Task: estimate the HSE06 on r²SCAN+rVV10 geometries result for the 8-formula-unit SrZrO3 perovskite supercell with 2 Sn substituted for Zr (one quasi-random structure, cell and atomic positions fully optimized) (remark: not checked against measurements).
Answer: ΔE_f w.r.t. 0.75 SrZrO3 + 0.25 SrSnO3 (both perovskite) -24.0 meV per formula unit